Simulation summary

r²SCAN run on tetragonal Ti3VPt12 (#123) finished: average Bader volume per Ti atom = 8.8 Å3, average Bader volume per V atom = 9.4 Å3, average Bader volume per Pt atom = 17.1 Å3
r2SCAN+U run on Ca2NiIO6 (P21/c) finished: average Bader volume per Ca atom = 11.5 Å3, average Bader volume per Ni atom = 8.9 Å3, average Bader volume per I atom = 10.5 Å3, average Bader volume per O atom = 12.9 Å3
r²SCAN run on monoclinic HfRhZn11 (#12) finished: average Bader volume per Hf atom = 16.4 Å3, average Bader volume per Rh atom = 17.8 Å3, average Bader volume per Zn atom = 14.1 Å3
r2SCAN+rVV10 run on KMgScCl6 (P-31c) finished: average Bader volume per K atom = 21.6 Å3, average Bader volume per Mg atom = 5.5 Å3, average Bader volume per Sc atom = 9.6 Å3, average Bader volume per Cl atom = 33.6 Å3
r²SCAN run on orthorhombic ScZnSi (#62) finished: average Bader volume per Sc atom = 11.6 Å3, average Bader volume per Zn atom = 15.7 Å3, average Bader volume per Si atom = 22.2 Å3
r²SCAN run on hexagonal Sr4Al5 (#194) finished: average Bader volume per Sr atom = 23.9 Å3, average Bader volume per Al atom = 32.6 Å3
r2SCAN+rVV10 run on Rb2Y2Te3S (P3m1) finished: average Bader volume per Rb atom = 29.0 Å3, average Bader volume per Y atom = 16.2 Å3, average Bader volume per Te atom = 47.9 Å3, average Bader volume per S atom = 37.0 Å3
r2SCAN+U run on rhombohedral KU(PO4)2 (#148) finished: average Bader volume per K atom = 22.4 Å3, average Bader volume per U atom = 15.4 Å3, average Bader volume per P atom = 3.0 Å3, average Bader volume per O atom = 17.4 Å3